DFT results

We ran r²SCAN on the titanium vanadium silicide Ti<sub>5</sub>V<sub>3</sub>Si<sub>8</sub> (Cmmm, no. 65) and found that its mean density of states in a window of roughly ±0.4 eV centred on E<sub>F</sub> is 0.620 states/eV per atom.